Computed values

## freestanding HfO2 membrane with (001) faces and 6 cation layers, derived from the polar oIII polymorph (Pca2_1), polarization along c, 1×2 surface cell, positive and negative polar surfaces bearing 2 OH⁻ and 2 H⁺ respectively, Be-doped (1 on Hf sites, with 1 O vacancy, per 52 Å² cell), dopants in the surface cation layer on the positive side
LDA on r2SCAN+rVV10 geometries results
remark: the same calculation in r2SCAN+rVV10 missed its lab check; includes a lasting rearrangement of the host; the doped film is only metastable with the dopants in the middle
segregation energy from the film's middle (negative if favorable): -1.251 eV per Be